First-principles data

Q: What does r2SCAN+rVV10 give for the clean Ru(10-10) surface after uptake of 13.1 H atoms/nm² (surface area of 0.92 nm² per cell) (remark: r2SCAN+rVV10's magnetism here may be an artefact)?
A: The mean atoms-in-molecules (AIM) charge by Bader partitioning for added H with Ru coordination number 3 is -0.24 e and the mean length of the H-Ru bonds formed by added H with Ru coordination number 3 is 1.899 angstrom.

Q: What does r2SCAN+rVV10 give for initially bare bixbyite Y2O3(111), after replacing 9.3 O per nm² by S (1.94 nm² cell) (remark: a rebuilt layer, which a real surface needn't reach)?
A: The mean atoms-in-molecules (AIM) charge by Bader partitioning for added S with Y coordination number 3 is -1.33 e and the mean length of the S-Y bonds formed by added S with Y coordination number 3 is 2.678 angstrom.